According to LAK on r2SCAN geometries, a Zn atom (bonded to 4 O; 3.42 Å from the defect) at an O vacancy holding one H (charge -1; as H on metal; the missing O was bonded to 2 In, 1 Ga and 1 Zn; nearest metals In at 1.7 Å, Ga at 2.0 Å, In at 2.4 Å, Zn at 2.7 Å and Zn at 3.4 Å) in low-density amorphous InGaZnO$_4$ (4.75 g/cm³) (remark: such values missed their lab check; a learned potential made the glass; it may ionize in a larger cell; metals trap two of the electrons, and in HSE06 such forms are almost never as stable as charge +1) has a quadrupole coupling C_Q of ⁶⁷Zn of -29.7 MHz. At the LAK on r2SCAN geometries level, a Zn atom (bonded to 4 O; 3.49 Å from the defect) at an O vacancy with one H 2.6 Å away (charge -1; as H on metal; the missing O was bonded to 1 Ga and 2 Zn; the metals nearest to the vacant site are Zn at 1.4 Å, Zn at 1.5 Å, Zn at 1.8 Å, Ga at 2.5 Å and Zn at 2.9 Å) in amorphous Ga-Zn oxide (Ga:Zn = 1:5) (remark: such values missed their lab check; a learned potential made the glass; it may ionize in a larger cell; metals trap two of the electrons, and in HSE06 such forms are almost never as stable as charge +1) shows a quadrupole coupling C_Q of ⁶⁷Zn of -17.3 MHz. At the LAK on r2SCAN geometries level, a Zn atom (bonded to 4 O at 1.87 to 2.23 Å) in amorphous In-Zn mixed oxide with a molar In-to-Zn ratio of 1:2 (non-defective cell, melt-quench realization 7) (remark: such values missed their lab check; a learned potential made the glass; the sign means little, as η is near 1) shows a quadrupole coupling C_Q of ⁶⁷Zn of -32.3 MHz. According to r2SCAN meta-GGA, a Zn atom (bonded to 4 O; 3.34 Å from the defect) at an O vacancy with two H 3.4 and 5.8 Å away (charge +2; as one H on metal and a hydroxyl; the missing O was bonded to 2 Ga and 1 Zn; the metals nearest to the vacant site are Ga at 1.7 Å, Ga at 2.0 Å, Zn at 2.2 Å, Ga at 3.3 Å and Zn at 3.4 Å) in amorphous Ga-Zn mixed oxide with a molar Ga-to-Zn ratio of 2:1 (remark: such values missed their lab check; a learned potential made the glass; includes a lasting rearrangement of the glass) has a quadrupole coupling C_Q of ⁶⁷Zn of -13.8 MHz and a field-gradient asymmetry η of 0.40. At the HSE06 on r2SCAN geometries level, a Zn atom (bonded to 4 O; 3.11 Å from the defect) at an O vacancy holding one H (charge -1; as H on metal; the missing O was bonded to 3 In and 1 Zn; nearest metals In at 2.1 Å, Zn at 2.3 Å, In at 2.4 Å, In at 2.4 Å and In at 3.1 Å) in amorphous In-Ga-Zn oxide (In:Ga:Zn = 1:3:6) (remark: such values missed their lab check; a learned potential made the glass; it may ionize in a larger cell; metals trap two of the electrons, and in HSE06 such forms are almost never as stable as charge +1) shows a quadrupole coupling C_Q of ⁶⁷Zn of 23.5 MHz. According to HSE06 on r2SCAN geometries, a Zn atom (bonded to 4 O and 1 H; to 4 O without the defect; 1.99 Å from the defect) at an O vacancy with one H 2.2 Å away (charge -1; as H on metal; the missing O was bonded to 4 In; the metals nearest to the vacant site are In at 1.8 Å, In at 2.0 Å, In at 2.4 Å, In at 2.6 Å and In at 3.7 Å) in amorphous In-Ga-Zn oxide (In:Ga:Zn = 3:1:1) (remark: such values missed their lab check; a learned potential made the glass; it may ionize in a larger cell; metals trap two of the electrons, and in HSE06 such forms are almost never as stable as charge +1) has a quadrupole coupling C_Q of ⁶⁷Zn of -14.7 MHz. At the r2SCAN meta-GGA level, a Zn atom (bonded to 4 O; 3.37 Å from the defect) at interstitial H (charge -1; as H on metal; nearest metals In at 1.8 Å, In at 2.1 Å, Zn at 2.2 Å, Zn at 2.4 Å and Zn at 3.2 Å) in In-Ga-Zn oxide (amorphous, 1:1:4 metal atomic ratio) (remark: such values missed their lab check; a learned potential made the glass; usually not the lowest form at this charge) shows a quadrupole coupling C_Q of ⁶⁷Zn of -19.6 MHz and a field-gradient asymmetry η of 0.62. At the HSE06 on r2SCAN geometries level, a Zn atom (bonded to 3 O and 1 H; to 4 O without the defect; 1.67 Å from the defect) at an O vacancy holding two H (charge 0; as two H on metals; the missing O was bonded to 2 Ga and 1 Zn; nearest metals Ga at 1.7 Å, Ga at 2.9 Å, Ga at 3.1 Å, Zn at 3.6 Å and Ga at 3.7 Å) in amorphous Ga-Zn mixed oxide with a molar Ga-to-Zn ratio of 1:1 (remark: such values missed their lab check; a learned potential made the glass; includes a lasting rearrangement of the glass) shows a quadrupole coupling C_Q of ⁶⁷Zn of 11.9 MHz. At the r2SCAN meta-GGA level, a Zn atom (bonded to 4 O; 3.74 Å from the defect) at interstitial H (charge -1; as a hydroxyl; nearest metals Ga at 2.4 Å, Zn at 2.5 Å, In at 2.6 Å, Zn at 2.8 Å and Zn at 2.8 Å) in amorphous In-Ga-Zn oxide (In:Ga:Zn = 1:3:2) (remark: such values missed their lab check; a learned potential made the glass; metals trap two of the electrons, and in HSE06 such forms are almost never as stable as charge +1) shows a quadrupole coupling C_Q of ⁶⁷Zn of 49.8 MHz and a field-gradient asymmetry η of 0.44. According to LAK on r2SCAN geometries, a Zn atom (bonded to 4 O; 3.94 Å from the defect) at an O vacancy holding one H (charge -1; as H on metal; the missing O was bonded to 2 Ga and 1 Zn; nearest metals Zn at 1.8 Å, Ga at 1.9 Å, Ga at 2.1 Å, Zn at 2.7 Å and Ga at 3.4 Å) in amorphous Ga-Zn mixed oxide with a molar Ga-to-Zn ratio of 1:2 (remark: such values missed their lab check; a learned potential made the glass; metals trap two of the electrons, and in HSE06 such forms are almost never as stable as charge +1) has a quadrupole coupling C_Q of ⁶⁷Zn of 32.0 MHz. At the r2SCAN meta-GGA level, a Zn atom (bonded to 5 O; 3.59 Å from the defect) at interstitial H (charge -1; as H on metal; nearest metals In at 1.9 Å, In at 2.0 Å, In at 2.9 Å, Zn at 3.1 Å and Zn at 3.4 Å) in amorphous In-Zn mixed oxide with a molar In-to-Zn ratio of 5:1 (remark: such values missed their lab check; a learned potential made the glass; usually not the lowest form at this charge) shows a quadrupole coupling C_Q of ⁶⁷Zn of 11.7 MHz and a field-gradient asymmetry η of 0.63. At the HSE06 on r2SCAN geometries level, a Zn atom (bonded to 4 O; 2.09 Å from the defect) at an O vacancy (charge +2; the missing O was bonded to 1 In, 1 Ga and 1 Zn; nearest metals Ga at 1.9 Å, Zn at 2.1 Å, In at 3.0 Å, In at 3.1 Å and In at 3.4 Å) in amorphous In-Ga-Zn oxide (In:Ga:Zn = 1:2:1) (remark: such values missed their lab check; a learned potential made the glass; the structure isn't a minimum in HSE06; includes a lasting rearrangement of the glass) shows a quadrupole coupling C_Q of ⁶⁷Zn of 34.4 MHz.